First-principles data

With r²SCANh, we obtain for ZnHfTeO6 (P42nm, tetragonal) an atomic volume of 11.6 A^3/atom.